Calculated properties

molybdenum nitride trichloride (MoNCl₃) (space group P1̄), V_Cl[0] (site 4 of 6), 40 atoms/cell
functional: r2SCAN+rVV10
remark: doubtful: the result may have an error that comes from the set-up or the analysis
largest spin moment on one atom: 0.318 μB

Pd₇Al₃ (space group C2/m)
functional: r2SCAN+D3(BJ)
remark: doubtful: it includes the strain energy of another functional's geometry
formation energy: -0.77 eV/atom

C40 TaSi2 (space group P6422)
functional: HISS
density of states within about 0.4 eV of the Fermi level: 0.226 states/eV per atom

Ti₂MoWAg₆Al₆ (space group Fmmm)
functional: PBEsol
density of states within about 0.4 eV of the Fermi level: 0.702 states/eV per atom
shear modulus (Hill average): 34.37 GPa
Young's modulus (Hill average): 94.79 GPa
highest zone-centre vibration of the computed cell: 304.2 cm⁻¹
energy of mixing from TiMoAg3Al3 and TiWAg3Al3 in the Pmmm structure: -0.470 meV/atom
Poisson's ratio (Hill average): 0.379

TaNbC2 (space group P-6m2), neutral Nb interstitial, 32-atom cell, from the pure elements
functional: PET-OMat-S (machine-learned potential)
formation energy: 3.68 eV

YSc₂Al₆ (space group P6/mmm)
functional: PET-OMat-S (machine-learned potential)
remark: without LO-TO splitting
highest zone-center phonon: 399 cm-1

α-RuP4 (space group P21/c), (010) surface, 4.7 Å film
functional: HSEsol
remark: doubtful: it includes the strain energy of another functional's geometry
surface energy: 1.77 J/m2

AuSnSbTe₃ (space group P2₁/m), (010) face, 6.4 Å slab
functional: HISS
calculated smallest direct gap: 1.013 eV

Hf₂N₂O (space group P2₁/m), As_N (4-fold site), 1 out of 16
functional: HSE06
calculated widest gap near the Fermi level: 2.134 eV
calculated gap between filled and empty levels: 2.134 eV

CoNiCuAl₃ (space group P4mm), (110) face, 6.1 Å slab
functional: HSE06
density of states within about 0.2 eV of the Fermi level: 0.284 states/eV per atom
spin polarisation near the Fermi level: -2.55 %

Ti₂RuCoSi₂ (space group Pmn2₁), (100) face, 7.6 Å slab
functional: mTASK
density of states within about 0.2 eV of the Fermi level: 0.615 states/eV per atom

SrCu₂O₂ (space group I4₁/amd), Te_Cu, 1 out of 12
functional: r2SCAN+rVV10
remark: doubtful
calculated widest gap near the Fermi level: 1.198 eV
experiment: undoped SrCu2O2 (tetragonal, I41/amd): optical gap = 3.3 eV (direct, approximate)

Rb₂NaAs (space group P6₃/mmc), Te_As, 1 out of 8
functional: r2SCAN
substitution energy: -1.13 eV

Si₂CGe (space group Pm), V_Si[0] (site 3 of 8), 32-atom host supercell, chemical potentials taken from the elemental phases
functional: MACE-MPA-0 (machine-learned potential)
remark: doubtful: it relaxed to a cell whose proportions differ from the given one's by over 8%
formation energy: 0.68 eV

RbNaSe (space group P4/nmm)
functional: PBEsol
remark: without LO-TO splitting
highest zone-center phonon: 195 cm-1

Ag₃CuIn₄Te₈ (space group P4̄), As_Te (next to 1 Ag, 1 Cu and 2 In), 1 out of 16
functional: rev-vdW-DF2
remark: doubtful: it includes the strain energy of another functional's geometry
substitution energy: 0.82 eV